Simulation summary

compound  space group  case  functional  remark  result
MgCu2O3  Pmmn  Cr substituting for Cu, 1 in 16  r²SCAN+rVV10  doubtful  average DOS within approximately ±0.4 eV of the Fermi level 0.258 states/eV per atom; total spin magnetic moment of the cell 0.074 Bohr magnetons
tetragonal LaYInGa  #99  neutral In on the La site, 32-atom cell, from the pure elements  HSE06 hybrid DFT  doubtful: it includes the strain energy of another functional's geometry  ΔE_f 0.70 eV
orthorhombic Ru4Si3Ge3  #21  -  GLLB-SC  doubtful: the gap is so narrow that the bands may be inverted  CBM effective mass 1.31 m_0
tetragonal NbVMn2(110) surface  #123  8.3 Å film  DFT (PBEsol)  doubtful  average nearest-neighbor distance 2.428 Å; distance between the top and bottom atomic planes of the slab 6.539 Å; closest atom–atom distance 2.379 Å